Computed values

r²SCAN, from the optical spectrum gives YAu9 (P4/m) an ωp,intra of 5.37 eV.

r²SCAN, from the optical spectrum predicts that Li₂Pt (P6/mmm) has an ωp,intra of 5.97 eV.

r²SCAN+rVV10, from the optical spectrum predicts that Th₂O₂Te₃ (P4mm) has an ωp,intra of 4.72 eV.